IrRhCoAl3 (space group P4mm, no. 99), platinum-for-iridium substitution, 1 out of 4 | optPBE-vdW | substitution energy E_sub 0.3 eV